PBE predicts that alpha-NiS (space group P63/mmc) has a unit-cell parameter a of 3.450 Å, a lattice parameter c of 5.190 Å, a mass density of 5.636 g cm⁻³, a nearest-neighbor distance averaged over all atoms of 2.377 Å and a mean interatomic distance between sulfur and its 6 nearest neighbouring atoms of 2.377 Å. When NiS (P63/mmc) is measured, a = 9.616 Å (hexagonal) and the density is 5.5 g/cm³ (NiAs type).

PBE+D3(BJ) gives a free-standing 2D crystal of cadmium iodide (bilayer, 0° twist, I over deeper-lying I) a unit-cell parameter a of 4.239 Å, a nearest-neighbor distance averaged over all atoms of 2.999 Å, a distance between the outermost atomic planes of 10.33 Å and a spacing d between monolayer centers in the bilayer of 6.857 Å.